Simulation summary

compound & space group & system & theory & remark & result \\
\hline
tetragonal GeSc2S2Te2 & I-4m2 & - & GGA-PBE & - & mean atomic volume 24.9 Å^3/atom \\
O3-VNaS2 & - & - & GGA-PBEsol & not the ground state & net magnetic moment μ 0.50 μB per atom \\
trigonal ZnCdMg2O4 & P3m1 & P3m1 site ordering, fraction of unlike pairs = 20% & GGA-PBEsol & - & unit-cell edge length a 3.322 Å; cell parameter along the c axis 10.80 Å; density 4.673 g/cc; average nearest-neighbor distance ⟨dNN⟩ 1.992 Å \\
trigonal BiSnInAg9 & P3m1 & under biaxial strain of +2% in the (0001) plane & GGA-PBEsol & - & calculated band gap 0.00 eV \\